{"compound": "GdSn3N5", "space_group": "Cmcm", "method": "PBE", "enthalpy of formation [eV per atom]": -0.08}